Calculated properties

The band of the Al-O stretch of OH bonded to two Al and Ru (one mode per cell) at the reacting site after the step Ru(chd)(CO)3 → Ru(chd)(CO)2* + CO (chd = 1,3-cyclohexadiene) on hydroxylated α-Al2O3(0001), with 15.3 bridging OH per nm² (1.4 nm² cell) was studied in rev-vdW-DF2 (remark: such values missed their lab check in r2SCAN+rVV10; the product may have lower forms; less sure, as it couples to atoms that were held), where its harmonic wavenumber equals 566 1/cm. P on Si's site next to Sc on Si's site in 4H-SiC (space group P63mc) (4H polytype, charge 0, C1 symmetry, local vibrational mode: the only one, mostly of atoms other than the defect's P, in a phonon gap) was studied in HSE06 at r2SCAN's lattice (remark: its lab check passed, but had no case like this), where its harmonic wavenumber equals 692 1/cm. The band of the antisymmetric C-H stretch of CH2 bonded to C and N (one mode per cell) at the reacting site after the step O-H* + Hf(NEt2)4 → O-Hf(NEt2)3* + HNEt2 on α-cristobalite SiO2(101) with 4.9 single silanols per nm² (1.6 nm² cell) was studied in r2SCAN+rVV10 (remark: such values missed their lab check in r2SCAN+rVV10; the product may have lower forms), where its harmonic wavenumber equals 3041 1/cm, its anharmonicity-corrected wavenumber (Morse model) equals 2910 1/cm and its harmonic freq. (deuterated, H → D) equals 2250 1/cm. Within DFT (PBEsol), the band of the O-H stretch of hydrogen-bonded OH bonded to two Hf (one mode per cell) at the reacting site before the step O-H* + O-Hf(OH)3* → (O)2Hf(OH)2* + H2O (earlier: HfCl4 binds at O-H and loses Cl as HCl, then H2O replaces the grafted group's Cl with OH, releasing HCl (three times)) on HfO2(-111) (monoclinic, hydroxylated, terminal OH 2.3/nm², bridging OH 2.3/nm²) (computational cell 1.3 nm² in area) (remark: such values missed their lab check in r2SCAN+rVV10) is found to have a harmonic wavenumber of 2590 1/cm. Within HSE06 at r2SCAN's lattice, Fe on Ga's site next to interstitial Be in wurtzite GaN (space group P63mc) (charge 0, Cs symmetry, local vibrational mode: the 2nd highest of 4 found about its light atoms) (remark: may lie within the host's longitudinal optical band) is found to have a harmonic wavenumber of 779 1/cm. Within r2SCAN+rVV10, the band of the Si-O stretch of OH bonded to Si (4 modes per cell) at the reacting site before the step O-H* + Hf(NMe2)4 → O-Hf(NMe2)3* + HNMe2 on (0001) surface of β-Si3N4 bearing 6.0 OH and 6.0 NH per square nanometer (computational cell 1.5 nm² in area) (remark: such values missed their lab check in r2SCAN+rVV10) is found to have an intensity-weighted mean harmonic frequency of 920 1/cm and a harmonic freq. (deuterated, H → D) of 919 1/cm. The band of the O-H stretch of OH bonded to Ga and In (mixed with the O-H stretch of OH bonded to two Zn; one mode per cell) at the reacting site after the step O-H* + O-SiH3* → (O)2SiH2* + H2 (earlier: SiH3(NiPr2) binds at O-H and loses NiPr2 as HNiPr2) on amorphous InGaZnO4 with 6.9 OH per nm² (1.2 nm² cell) was studied in DFT (PBEsol) (remark: such values missed their lab check in r2SCAN+rVV10; one small patch, and a learned potential made the glass; the product may have lower forms), where its harmonic wavenumber equals 3667 1/cm. Within rev-vdW-DF2, the band of the Si-H stretch of SiH bonded to three Si (2 modes per cell) beside the reacting site before the step AsH3(g) → AsH2* + H* (at two bonded surface atoms (bare Ge and bare Ge)) on otherwise hydrogen-terminated Si(110) surface (computational cell 1.3 nm² in area) is found to have an intensity-weighted mean harmonic frequency of 2064 1/cm. The band of the symmetric Mo-C stretch of CH3 bonded to three Mo (one mode per cell) at the reacting site before the step Me* + H* → CH4 (earlier: CH4 dissociates at a bond to H) on bare Mo(110) (1.1 nm² cell) was studied in rev-vdW-DF2 (remark: such values missed their lab check in r2SCAN+rVV10), where its harmonic wavenumber equals 394 1/cm. The band of the symmetric Ge-B stretch of BH2 bonded to two Ge (one mode per cell) at the reacting site after the step B2H6(g) → BH3* + BH3(g) (at two bonded surface atoms (bare Ge and bare Ge)) on otherwise hydrogen-terminated Ge(110) surface (computational cell 1.4 nm² in area) was studied in r2SCAN+rVV10 (remark: the product may have lower forms), where its harmonic wavenumber equals 428 1/cm and its harmonic freq. (deuterated, H → D) equals 408 1/cm. Within r2SCAN+rVV10, the band of the umbrella of CH3 bonded to C (2 modes per cell) at the reacting site after the step ZnEt2 → ZnEt* + Et* on adsorbate-free Ir(111) (computational cell 1.0 nm² in area) (remark: such values missed their lab check in r2SCAN+rVV10; noisy force constants; the product may have lower forms) is found to have an intensity-weighted mean harmonic frequency of 1387 1/cm and a harmonic freq. (deuterated, H → D) of 1056 1/cm.